- the aqueous half-reaction [Mn(NH3)6]³⁺ + e⁻ ⇌ [Mn(NH3)6]²⁺: PBE0-D3(BJ)/SMD//B3LYP-D4 with no outer waters and a literature proton hydration energy (remark: the same calculation in ωB97M-V/SMD missed its lab check; the method's mean absolute error on like measurements is 0.38 V) standard reduction potential vs SHE 0.90 V
- the aqueous half-reaction [V(OH)2(H2O)4]⁺ + H⁺ + e⁻ ⇌ [V(OH)(H2O)5]⁺: PBE0-D3(BJ)/SMD//B3LYP-D4 with no outer waters (remark: the same calculation in ωB97M-V/SMD missed its lab check; the method's mean absolute error on like measurements is 0.38 V) standard reduction potential vs SHE -0.38 V
- aqueous half-reaction [MoO2F2(H2O)2] + e⁻ ⇌ [MoOF2(OH)2]⁻ + H2O: ωB97M-V/C-PCM//B3LYP-D4 with no outer waters and a literature proton hydration energy (remark: the same calculation in ωB97M-V/SMD missed its lab check) standard reduction potential vs SHE 0.36 V
- aqueous half-reaction [VO2Cl2]⁻ + H2O + e⁻ ⇌ [VOCl2(OH)2]²⁻: LC-ωPBE-D3(BJ)/SMD//B3LYP-D4 with no outer waters and a literature proton hydration energy (remark: the same calculation in ωB97M-V/SMD missed its lab check; the method's mean absolute error on like measurements is 0.44 V) standard reduction potential vs SHE 0.14 V
- aqueous half-reaction [Fe(OH)3(H2O)3] + e⁻ ⇌ [Fe(OH)3(H2O)]⁻ + 2 H2O: LC-ωPBE-D3(BJ)/SMD//B3LYP-D4 with no outer waters and a literature proton hydration energy (remark: the same calculation in ωB97M-V/SMD missed its lab check; the method's mean absolute error on like measurements is 0.44 V) standard reduction potential vs SHE 0.11 V
- aqueous half-reaction [MoO2(OH)2(H2O)] + e⁻ ⇌ [MoO(OH)4]⁻: r²SCAN-D4/SMD//B3LYP-D4 with no outer waters and a literature proton hydration energy (remark: the same calculation in ωB97M-V/SMD missed its lab check; the method's mean absolute error on like measurements is 0.26 V) standard reduction potential vs SHE -0.45 V
- aqueous half-reaction [CuI(H2O)4]⁺ + e⁻ ⇌ [CuI(H2O)3] + H2O: LC-ωPBE-D3(BJ)/SMD//B3LYP-D4 with no outer waters and a literature proton hydration energy (remark: the same calculation in ωB97M-V/SMD missed its lab check; the method's mean absolute error on like measurements is 0.44 V) standard reduction potential vs SHE 0.88 V
- aqueous half-reaction [CeF6]²⁻ + e⁻ ⇌ [CeF6]³⁻: r²SCAN-D4/SMD//B3LYP-D4 with no outer waters and a literature proton hydration energy (remark: the same calculation in ωB97M-V/SMD missed its lab check; the method's mean absolute error on like measurements is 0.26 V; Ce's f orbital was held fixed, which can move it by several kJ/mol) standard reduction potential vs SHE -1.34 V
- the aqueous half-reaction [Cu(CH2N5)(H2O)5]⁺ + e⁻ ⇌ [Cu(CH2N5)(H2O)] + 4 H2O, ligand, in any protonation state: 5-aminotetrazolate: PBE0-D3(BJ)/SMD//B3LYP-D4 with 12 explicit outer waters (remark: the method's mean absolute error on like measurements is 0.19 V; a structure keeps a stray imaginary mode) standard reduction potential vs SHE 0.50 V
- aqueous half-reaction [Ti(OH)4(H2O)2] + e⁻ ⇌ [Ti(OH)4(H2O)]⁻ + H2O: PBE0-D3(BJ)/SMD//B3LYP-D4 with no outer waters and a literature proton hydration energy (remark: the same calculation in ωB97M-V/SMD missed its lab check; the method's mean absolute error on like measurements is 0.38 V) standard reduction potential vs SHE -1.14 V
- aqueous half-reaction [RuO4]⁻ + H2O + e⁻ ⇌ [RuO3(OH)2]²⁻: r²SCAN-D4/SMD//B3LYP-D4 with no outer waters and a literature proton hydration energy (remark: the same calculation in ωB97M-V/SMD missed its lab check; the method's mean absolute error on like measurements is 0.26 V) standard reduction potential vs SHE -0.03 V
- electrode reaction [SnCl$_3$(OH)$_2$(H$_2$O)]⁻ + 2 H⁺ + 2 e⁻ = [SnCl$_3$]⁻ + 3 H$_2$O in water: ωB97M-V/C-PCM//B3LYP-D4 with no outer waters (remark: the same calculation in ωB97M-V/SMD missed its lab check) standard reduction potential vs SHE 0.48 V
- aqueous half-reaction [MoO2F3(H2O)]⁻ + H⁺ + e⁻ ⇌ [MoOF3(OH)(H2O)]⁻: ωB97M-V/SMD//B3LYP-D4 with no outer waters (remark: this method missed its lab check; the method's mean absolute error on like measurements is 0.49 V) standard reduction potential vs SHE 0.35 V
- aqueous half-reaction [MoCl3(OH)(H2O)2] + H⁺ + e⁻ ⇌ [MoCl3(H2O)3]: PBE0-D3(BJ)/SMD//B3LYP-D4 with 12 explicit outer waters (remark: the method's mean absolute error on like measurements is 0.19 V) standard reduction potential vs SHE 0.38 V
- aqueous half-reaction [MoF(OH)3(H2O)2] + e⁻ ⇌ [MoF(OH)3(H2O)2]⁻: ωB97M-V/SMD//B3LYP-D4 with 12 explicit outer waters (remark: the method's mean absolute error on like measurements is 0.19 V) standard reduction potential vs SHE -0.33 V
- the aqueous half-reaction [Ce(HO2)3(H2O)4]⁺ + e⁻ ⇌ [Ce(HO2)3(H2O)3] + H2O, ligand, in any protonation state: peroxide: ωB97M-V/SMD//B3LYP-D4 with 12 explicit outer waters (remark: the method's mean absolute error on like measurements is 0.19 V) standard reduction potential vs SHE 0.87 V
- aqueous half-reaction [SnF3(OH)(H2O)2] + 2 e⁻ ⇌ [SnF3(OH)]²⁻ + 2 H2O: ωB97M-V/SMD//B3LYP-D4 with 12 explicit outer waters plus a DLPNO-CCSD(T) correction found without them (remark: the method's mean absolute error on like measurements is 0.09 V) standard reduction potential vs SHE -0.39 V
- aqueous half-reaction [Ru(HO2)2(H2O)4]²⁺ + e⁻ ⇌ [Ru(HO2)2(H2O)4]⁺, ligand, in any protonation state: peroxide: PBE0-D3(BJ)/SMD//B3LYP-D4 with 12 explicit outer waters (remark: the method's mean absolute error on like measurements is 0.19 V) standard reduction potential vs SHE 1.17 V
- aqueous half-reaction [Ir(OH)5(H2O)]⁻ + e⁻ ⇌ [Ir(OH)5(H2O)]²⁻: r²SCAN-D4/SMD//B3LYP-D4 with no outer waters and a literature proton hydration energy (remark: the same calculation in ωB97M-V/SMD missed its lab check; the method's mean absolute error on like measurements is 0.26 V) standard reduction potential vs SHE -1.06 V
- the aqueous half-reaction [Fe(C4H4O6)(H2O)4]⁺ + e⁻ ⇌ [Fe(C4H4O6)(H2O)3] + H2O, ligand, in any protonation state: L-tartrate: ωB97M-V/SMD//B3LYP-D4 with no outer waters and a literature proton hydration energy (remark: this method missed its lab check; the method's mean absolute error on like measurements is 0.49 V) standard reduction potential vs SHE 1.19 V
- aqueous half-reaction [Sb(OH)4(H2O)2]⁺ + 2 H⁺ + 2 e⁻ ⇌ [Sb(OH)2(H2O)2]⁺ + 2 H2O: ωB97M-V/SMD//B3LYP-D4 with 12 explicit outer waters plus a DLPNO-CCSD(T) correction found without them (remark: the method's mean absolute error on like measurements is 0.09 V) standard reduction potential vs SHE 0.59 V
- the aqueous half-reaction [Cr(OH)3(H2O)3] + H⁺ + e⁻ ⇌ [Cr(OH)2(H2O)3] + H2O: PBE0-D3(BJ)/SMD//B3LYP-D4 with no outer waters (remark: the same calculation in ωB97M-V/SMD missed its lab check; the method's mean absolute error on like measurements is 0.38 V) standard reduction potential vs SHE -0.31 V
- the aqueous half-reaction [CrO2F2(H2O)] + H2O + 3 H⁺ + 3 e⁻ ⇌ [CrF2(OH)(H2O)3]: ωB97M-V/SMD//B3LYP-D4 with 12 explicit outer waters (remark: the method's mean absolute error on like measurements is 0.19 V) standard reduction potential vs SHE 2.05 V
- aqueous half-reaction [Co(H2O2)(O2)(H2O)4]⁺ + e⁻ ⇌ [Co(HO2)2(H2O)3] + H2O, ligand, in any protonation state: peroxide: ωB97M-V/SMD//B3LYP-D4 with 12 explicit outer waters (remark: the method's mean absolute error on like measurements is 0.19 V; a ligand is largely a radical, so the oxidation state is only formal) standard reduction potential vs SHE 0.52 V
- aqueous half-reaction [Fe(C2H5NO2)(OH)(H2O)4]²⁺ + e⁻ ⇌ [Fe(C2H4NO2)(H2O)4]⁺ + H2O, ligand, in any protonation state: glycinate: PBE0-D3(BJ)/SMD//B3LYP-D4 with 12 explicit outer waters (remark: the method's mean absolute error on like measurements is 0.19 V) standard reduction potential vs SHE 0.66 V
- aqueous half-reaction [Fe(NH3)2(H2O)4]³⁺ + e⁻ ⇌ [Fe(NH3)2(H2O)4]²⁺: r²SCAN-D4/SMD//B3LYP-D4 with no outer waters and a literature proton hydration energy (remark: the same calculation in ωB97M-V/SMD missed its lab check; the method's mean absolute error on like measurements is 0.26 V) standard reduction potential vs SHE 0.92 V
- aqueous half-reaction [Ru(OH)3(H2O)3] + H⁺ + e⁻ ⇌ [Ru(OH)2(H2O)4]: r²SCAN-D4/SMD//B3LYP-D4 with no outer waters (remark: the same calculation in ωB97M-V/SMD missed its lab check; the method's mean absolute error on like measurements is 0.26 V) standard reduction potential vs SHE -0.80 V
- aqueous half-reaction [MoF(OH)3(H2O)2] + H⁺ + e⁻ ⇌ [MoF(OH)2(H2O)3]: PBE0-D3(BJ)/SMD//B3LYP-D4 with 12 explicit outer waters (remark: the method's mean absolute error on like measurements is 0.19 V) standard reduction potential vs SHE 0.00 V
- aqueous half-reaction [RuOF4(OH)]⁻ + 2 H⁺ + 2 e⁻ ⇌ [RuF4(OH)(H2O)]⁻: r²SCAN-D4/SMD//B3LYP-D4 with no outer waters (remark: the same calculation in ωB97M-V/SMD missed its lab check; the method's mean absolute error on like measurements is 0.26 V) standard reduction potential vs SHE 1.17 V
- aqueous half-reaction [Ge(OH)3(H2O)2]⁺ + 2 H⁺ + 2 e⁻ ⇌ [Ge(OH)(H2O)2]⁺ + 2 H2O: r²SCAN-D4/SMD//B3LYP-D4 with 12 explicit outer waters (remark: the method's mean absolute error on like measurements is 0.30 V) standard reduction potential vs SHE -0.34 V
- the aqueous half-reaction [RuF3(H2O)3]⁺ + e⁻ ⇌ [RuF3(H2O)3]: ωB97M-V/SMD//B3LYP-D4 with no outer waters and a literature proton hydration energy (remark: this method missed its lab check; the method's mean absolute error on like measurements is 0.49 V) standard reduction potential vs SHE 1.43 V
- formation of [Ce(OH)$_2$(H$_2$O)$_5$]⁺ by H⁺-coupled single-electron reduction of [Ce(OH)$_3$(H$_2$O)$_4$]⁺ in water: ωB97M-V/SMD//B3LYP-D4 with no outer waters (remark: this method missed its lab check; the method's mean absolute error on like measurements is 0.49 V) standard reduction potential vs SHE 1.26 V